Simulation summary

orthorhombic Bi1 In2 O8 Sb1 [Cmmm]; DFT-r2SCAN; me*[100]: 0.16 mₑ; electron effective mass along c: 0.17 mₑ; b-axis electron effective mass: 0.21 mₑ